rev-vdW-DF2 predicts that the band of the O-H stretch of weakly hydrogen-bonded OH bonded to Si (one mode per cell) at the reacting site after the step O-H* + SiH3(NiPr2) → O-SiH3* + HNiPr2 on a-SiO₂ terminated by OH at an areal density of 4.1 nm⁻² (1.5 nm² per periodic cell) (remark: such values missed their lab check in r2SCAN+rVV10; one small patch, and a learned potential made the glass; the product may have lower forms) has a harmonic normal-mode frequency of 3598 cm-1.